Within r2SCAN+U, with Er³⁺ and U = 5 eV, Er2NpO6 in P42/mnm (U: 5, valence: 3) (remark: with that U on Er alone) is found to have a top of the occupied 4f states (r2SCAN+U) of -2.8 eV and a bottom of the unoccupied 4f states (r2SCAN+U) of 5.6 eV.